DFT results

| Formula | Symmetry | System | Functional | Remark | Result |
|---|---|---|---|---|---|
| MgAl2SnAs4 | #121 | - | PBEsol | - | elastic constant C33 87.36 GPa; elastic constant C44 37.84 GPa; maximum zone-centre phonon frequency ω_max of the modelled cell 347.5 cm⁻¹; Poisson's ratio (Voigt–Reuss–Hill average) 0.297; longitudinal wave speed cL in a polycrystal 4.921 km/s; speed of sound (shear waves, polycrystal) 2.643 km/s |
| CuAl2-type FeSn2 | - | Ti atom occupying a Fe lattice site, site fraction 1/8 | r2SCAN | not the ground state | DOS within ~0.4 eV of EF 0.537 states/eV per atom; spin polarization near EF -20.37 %; cell spin magnetic moment 14.5 μ_B; maximum site-projected spin moment 2.621 μ_B |
| RuIr5Ga4 | #123 | - | PBEsol | - | computed energy gap 0.0 eV |
| Rb2CdPb | Cmcm | In substituting for Pb, 1 in 8 | PBEsol | doubtful: the moment doesn't fit the electron count, so bands are partly filled on this k-mesh | cell spin magnetic moment 0.768 μ_B; maximum site-projected spin moment 0.100 μ_B |
| YSc2Pd3 | #123 | (110) surface, 9.4 Å slab | r²SCAN+SOC | - | DOS within ~0.2 eV of EF 0.559 states/eV per atom |
| Mg2WRh3 | #123 | Zn atom occupying a Mg lattice site, site fraction 1/8 | r²SCAN+SOC | - | DOS within ~0.4 eV of EF 0.581 states/eV per atom |
| Rh3Ni4 | - | thin (001)-oriented layer, slab thickness ca. 12 Å, Miller indices {100} in the underlying cubic lattice, Ir substitution at the outermost Rh positions | LDA | - | DOS within ~0.2 eV of EF 1.901 states/eV per atom; spin polarization near EF -14.72 %; maximum site-projected spin moment 0.472 μ_B |
| TlHfS2F | P21/m | (010) surface, 3.6 Å film | PBEsol | - | computed Eg (direct) 1.963 eV |